We ran DD-PBE0 on an O vacancy holding two H in amorphous In-Ga-Zn oxide (In:Ga:Zn = 1:4:1) (averaged over sites, Fermi level at E_C, chemical potentials from ½O2 and ½H2) (remark: a learned potential made the glass; not checked against measurements) and found that its defect formation energy E^f[X^q] for q = +2 is 4.65 eV and its defect formation energy E^f[X^q] for q = 0 is 4.05 eV.

When the reaction [CH3O3S]* + MoO2Cl2 → Cl* + [CH3O3S]MoO2Cl at a full inhibitor layer of methanesulfonic acid (bound by MeSO3H + NH2* → CH3SO3* + NH3; 3.4 per nm²) on a-Si3N4 surface bearing 4.3 NH2 groups and 4.3 NH groups per nm² (cell footprint 1.16 nm², gas pressure set to 10 Pa) is calculated with transition-state theory on rev-vdW-DF2//r²SCAN+rVV10 (remark: not checked against measurements; from a constrained structure, not a true saddle; its edge-sharing tetrahedra may be unusually reactive; one patch of a glass that a learned potential made; the slab has a lower form; with estimated vibrations), the log10(k/s⁻¹) from the adsorbed state at 400 °C is -4.9.

We ran binary-encounter-Bethe (BEB) theory on Hartree-Fock orbitals with an ωB97M-V threshold on gaseous In(OAc)2 (name: bis(acetato)indium) (remark: not checked against measurements) and found that its total ionization cross section at an incident electron energy of 70 eV is 16.5 Å², its total ionization cross section at an incident electron energy of 100 eV is 16.9 Å², its total ionization cross section at an incident electron energy of 200 eV is 14.5 Å², its total ionization cross section at an incident electron energy of 500 eV is 9.07 Å² and its total ionization cross section at an incident electron energy of 1000 eV is 5.66 Å².

We ran ωB97X-D3(BJ) on gaseous W(CO)2(NH3)⁻ (doublet, anion of: amminedicarbonyltungsten) and found that its W–C distance (center to ligand) is 1.875 Å, its r(W-N) is 2.237 Å, its ∠C–W–C is 84 deg and its θ(C–W–N) is 94 deg.

We ran PBE0-D3(BJ)/SMD//B3LYP-D4 on the cleavage of the Si-N bond in SiF3-NHSiH3 (Si3N4 cluster model) by aqueous HF in the presence of H3PO4 (associative route in 1 M pre-associated etchant with 3 extra explicit solvent waters) (remark: this method missed its lab check) and found that its complexation free energy at 25 °C (reactant complex minus separated reactants) is 25.4 kJ mol⁻¹, its ΔG at 25 °C from the separated reactants to the first transition state (Si–F bond formation with hydrogen transfer) is 31.6 kJ mol⁻¹, its free energy of intermediate 1 (adduct) at 25 °C with respect to the separated reactants is 2.7 kJ mol⁻¹, its G(TS2) − G(separated reactants) for H transfer at 25 °C is 1.9 kJ mol⁻¹, its relative free energy at 25 °C of the adduct formed as the second intermediate, with the sum of the isolated reactants set to zero is -14.0 kJ mol⁻¹ and its G_rel of the 3rd TS (Si-O bond-forming step, T = 25 °C, zero at separated reactants) is -7.8 kJ mol⁻¹.

We ran rev-vdW-DF2 on an adlayer of CN on Si-terminated CoSi2(111) (1.12 nm² cell) (remark: not checked against measurements; the surface itself rearranges; at best metastable in rev-vdW-DF2) and found that its mean energy of formation per adspecies at a surface density of 11.7 nm⁻², relative to CH4(g), NH3(g) and H2(g) is 2.96 eV and its mean energy of formation per adspecies at a surface density of 13.5 nm⁻², relative to CH4(g), NH3(g) and H2(g) is 3.29 eV.

When Mn-decorated Σ5 (210)[001] symmetric tilt GB in face-centred cubic Rh (substitutional at Rh site, 6.19 solute atoms/nm²) is calculated with PBEsol + Landauer transport (remark: the same calculation in r2SCAN missed its lab check on pure metals' clean boundaries; what a magnetic solute adds depends strongly on the functional; may not be converged), the solute contribution to the specific grain boundary resistance is 0.212 fΩ m², the resistance–area product (RA) is 0.529 fΩ m², the 1 − T̄ (T̄ = mean electron transmission probability) is 55.4 % and the areal Landauer conductance is 1.046 ×10¹⁵ S/m².

We ran RPBE on an ordered alloy with Ge substituting for 1 of 8 Si atoms in silicon (Si) (No. 227) (P-43m Si7Ge cell, zero net charge, (111)[11-2] shear deformation with all other strains free to relax) (remark: not checked against measurements; earlier instabilities weren't tested) and found that its theoretical shear strength at the first true-stress peak is 7.44 GPa, its engineering shear strain at peak shear stress is 31.5 % and its ideal shear strength change (τ_alloy − τ_host)/τ_host is -4.6 %.